Calculated properties

r2SCAN predicts that a pair made of a lithium atom occupying a zinc lattice site and a lithium atom occupying a zinc lattice site in InGaZnO4 in P2/m, no. 10 (ordered-cation model, N↑ − N↓ equivalent to 1 μB at q = -1 and 0 μB at q = -2) (remark: the pair isn't bound at some charges; the carrier changes its orbital on the way; from an extrapolated curve; such barriers missed their lab check, and real ones can be far lower) has a Marcus barrier for conduction-band electron capture by the -1 charge state of 0.01 eV, a classical hole-capture energy barrier from the crossing of the configuration-coordinate curves, initial charge -2 of 0.13 eV and an activation barrier for capture of a hole at charge -2, Marcus model of 0.14 eV.

DD-r2SCAN predicts that Hf on Ge's site in alpha-quartz GeO2 in P3121 (net spin 1 μB at charge +1 and 0 μB at charge 0) (remark: the carrier changes its orbital on the way; such barriers missed their lab check, and real ones can be far lower) has an activation barrier for capture of a hole at charge 0, Marcus model of 0.00 eV.

HSE06 predicts that Sb on B's site in cubic BAs in F-43m (net spin 0 μB at charge +2 and 1 μB at charge +1) (remark: such barriers missed their lab check, and real ones can be far lower) has a Marcus barrier for conduction-band electron capture by the +2 charge state of 1.61 eV and a classical hole-capture energy barrier from the crossing of the configuration-coordinate curves, initial charge +1 of 2.26 eV.

r2SCAN gives a pair made of a tin atom occupying a gallium lattice site and an arsenic vacancy in zinc-blende GaAs (net magnetization 0 μB (q = +2), 1 μB (q = +1)) (remark: one charge is never the lowest (negative U); the carrier changes its orbital on the way; such barriers missed their lab check, and real ones can be far lower) a Marcus barrier for conduction-band electron capture by the +2 charge state of 0.01 eV, a classical hole-capture energy barrier from the crossing of the configuration-coordinate curves, initial charge +1 of 0.02 eV and an activation barrier for capture of a hole at charge +1, Marcus model of 0.00 eV.

HISS gives Sr on Ga's site in β-Ga2O3 in C2/m (on the Ga site with 6 O neighbours at a mean 2.00 Å, net spin 1 μB at charge +2 and 2 μB at charge +1) (remark: the same atoms are lower as another defect; the spin is unsure; may be a broken-symmetry spin state; the carrier's state changes on the way, so the curve is extrapolated; such barriers missed their lab check, and real ones can be far lower) a Marcus barrier for conduction-band electron capture by the +2 charge state of 2.11 eV.

DD-r2SCAN predicts that a phosphorus self-interstitial in cubic GaP (M_tot = 0 μ_B at q = +1, M_tot = 1 μ_B at q = 0, metastable state at q = 0) (remark: the carrier changes its orbital on the way; such barriers missed their lab check, and real ones can be far lower) has an activation barrier for capture of a hole at charge 0, Marcus model of 0.76 eV.

HSE06 predicts that Sb on Cd's site in zinc-blende CdTe in F-43m (net spin 1 μB at charge +2 and 0 μB at charge +1) (remark: such barriers missed their lab check, and real ones can be far lower) has a Marcus barrier for conduction-band electron capture by the +2 charge state of 1.67 eV, a classical hole-capture energy barrier from the crossing of the configuration-coordinate curves, initial charge +1 of 0.02 eV and an activation barrier for capture of a hole at charge +1, Marcus model of 0.02 eV.

DD-r2SCAN predicts that Ge on Ga's site next to a vacancy of N in wurtzite GaN in P63mc (net spin 0 μB at charge +2 and 1 μB at charge +1, in a metastable form at charge +1) (remark: the pair isn't bound at some charges; such barriers missed their lab check, and real ones can be far lower) has a Marcus barrier for conduction-band electron capture by the +2 charge state of 0.06 eV, a classical hole-capture energy barrier from the crossing of the configuration-coordinate curves, initial charge +1 of 1.30 eV and an activation barrier for capture of a hole at charge +1, Marcus model of 0.84 eV.

r2SCAN gives Os on Al's site in wurtzite AlN in P63mc (net spin 0 μB at charge +1 and 1 μB at charge 0) (remark: such barriers missed their lab check, and real ones can be far lower) a Marcus barrier for conduction-band electron capture by the +1 charge state of 0.73 eV, a classical hole-capture energy barrier from the crossing of the configuration-coordinate curves, initial charge 0 of 1.37 eV and an activation barrier for capture of a hole at charge 0, Marcus model of 1.29 eV.

HSE06 predicts that a pair made of a hydrogen interstitial and an oxygen self-interstitial in baddeleyite-type HfO2 (M_tot = 1 μ_B at q = -2, M_tot = 0 μ_B at q = -3, metastable state at q = -3) (remark: one charge is never the lowest (negative U); the pair isn't bound at some charges; the carrier moves to other atoms on the way, and a lower barrier may exist; one vibration describes it poorly; the host also self-traps holes; from an extrapolated curve; such barriers missed their lab check, and real ones can be far lower) has an activation barrier for capture of a hole at charge -3, Marcus model of 0.02 eV.

HSE06 gives C on N's site in h-BN in P63/mmc (net spin 1 μB at charge 0 and 0 μB at charge -1) (remark: such barriers missed their lab check, and real ones can be far lower) an activation barrier for capture of a hole at charge -1, Marcus model of 2.41 eV.

r2SCAN predicts that Al on Si's site next to Pt on Si's site in diamond cubic Si in Fd-3m (net spin 1 μB at charge 0 and 0 μB at charge -1) (remark: the spin is unsure; such barriers missed their lab check, and real ones can be far lower) has a Marcus barrier for conduction-band electron capture by the 0 charge state of 0.04 eV and an activation barrier for capture of a hole at charge -1, Marcus model of 0.25 eV.

HSE06 predicts that a palladium atom occupying a gallium lattice site in CuAu-I ordered InGaAs2 in P-4m2, no. 115 (net magnetization 0 μB (q = +1), 1 μB (q = 0)) (remark: such barriers missed their lab check, and real ones can be far lower) has a Marcus barrier for conduction-band electron capture by the +1 charge state of 1.24 eV, a classical hole-capture energy barrier from the crossing of the configuration-coordinate curves, initial charge 0 of 0.00 eV and an activation barrier for capture of a hole at charge 0, Marcus model of 0.00 eV.

r2SCAN gives oxygen at a substitutional site in cubic diamond (C) (net magnetization 1 μB (q = +1), 0 μB (q = 0)) (remark: the spin is unsure; may be a broken-symmetry spin state; other motions may carry the capture; the carrier moves to other atoms on the way, and a lower barrier may exist; such barriers missed their lab check, and real ones can be far lower) a Marcus barrier for conduction-band electron capture by the +1 charge state of 1.67 eV.

DD-r2SCAN gives a nickel atom occupying a titanium lattice site in anatase TiO2 (net magnetization 0 μB (q = 0), 1 μB (q = -1)) (remark: the same atoms are lower as another defect; such barriers missed their lab check, and real ones can be far lower) a Marcus barrier for conduction-band electron capture by the 0 charge state of 0.84 eV.

HSE06 gives interstitial Zr in monoclinic ZrO2 in P21/c (net spin 0 μB at charge +4 and 1 μB at charge +3) (remark: an unsure charge correction; such barriers missed their lab check, and real ones can be far lower) a Marcus barrier for conduction-band electron capture by the +4 charge state of 0.66 eV.

DD-r2SCAN predicts that a pair made of a fluorine atom occupying an oxygen lattice site and a zinc vacancy in wurtzite ZnO (net magnetization 2 μB (q = +1), 1 μB (q = 0)) (remark: the carrier changes its orbital on the way; such barriers missed their lab check, and real ones can be far lower) has a Marcus barrier for conduction-band electron capture by the +1 charge state of 0.74 eV and an activation barrier for capture of a hole at charge 0, Marcus model of 0.00 eV.

DD-r2SCAN gives a gold atom occupying a silicon lattice site in zinc-blende SiGe (alloy with ordered site occupancy, spin-only moment 2 μ_B at charge state +1, 1 μ_B at charge state 0) (remark: the spin is unsure; a lower electronic state was found; such barriers missed their lab check, and real ones can be far lower) a Marcus barrier for conduction-band electron capture by the +1 charge state of 1.62 eV and an activation barrier for capture of a hole at charge 0, Marcus model of 0.02 eV.

HSE06 predicts that C on O's site in hexagonal La2O3 in P-3m1 (net spin 1 μB at charge +5 and 0 μB at charge +4, in a metastable form at charge +5) (remark: it has rearranged away from the named sites; one charge is never the lowest (negative U); an unsure charge correction; the host also self-traps holes; from an extrapolated curve; such barriers missed their lab check, and real ones can be far lower) has an activation barrier for capture of a hole at charge +4, Marcus model of 0.15 eV.

DD-r2SCAN predicts that a pair made of a boron atom occupying a carbon lattice site and a hydrogen interstitial in 4H-SiC (at the k site of C, total magnetic moment 1 μ_B for q = -1 and 0 μ_B for q = -2) (remark: one charge is never the lowest (negative U); the pair isn't bound at some charges; other motions may carry the capture; the carrier moves to other atoms on the way, and a lower barrier may exist; one vibration describes it poorly; from an extrapolated curve; such barriers missed their lab check, and real ones can be far lower) has an activation barrier for capture of a hole at charge -2, Marcus model of 0.19 eV.

HISS gives a nitrogen atom occupying an oxygen lattice site in rutile SnO2 in P42/mnm, no. 136 (net magnetization 0 μB (q = +5), 1 μB (q = +4)) (remark: it has rearranged away from the named sites; the same atoms are lower as another defect; an unsure charge correction; such barriers missed their lab check, and real ones can be far lower) a Marcus barrier for conduction-band electron capture by the +5 charge state of 0.33 eV, a classical hole-capture energy barrier from the crossing of the configuration-coordinate curves, initial charge +4 of 0.14 eV and an activation barrier for capture of a hole at charge +4, Marcus model of 0.13 eV.

HISS gives Sb on Y's site in cubic Y2O3 in Ia-3 (on the Y site with 6 O neighbours at a mean 2.28 Å, net spin 0 μB at charge 0 and 1 μB at charge -1, in a metastable form at charge -1) (remark: one charge is never the lowest (negative U); the carrier changes its orbital on the way; the host also self-traps holes; from an extrapolated curve; such barriers missed their lab check, and real ones can be far lower) an activation barrier for capture of a hole at charge -1, Marcus model of 1.45 eV.

r2SCAN predicts that Sb on Si's site in Si2N2O in Cmc21 (net spin 0 μB at charge +1 and 1 μB at charge 0) (remark: other motions may carry the capture; such barriers missed their lab check, and real ones can be far lower) has a Marcus barrier for conduction-band electron capture by the +1 charge state of 0.39 eV.

HSE06 gives a pair made of a tungsten atom occupying a hafnium lattice site and a hydrogen interstitial in HfZrO4 in Pc, no. 7 (M_tot = 1 μ_B at q = 0, M_tot = 2 μ_B at q = -1, metastable state at q = 0) (remark: the host also self-traps holes; such barriers missed their lab check, and real ones can be far lower) an activation barrier for capture of a hole at charge -1, Marcus model of 1.83 eV.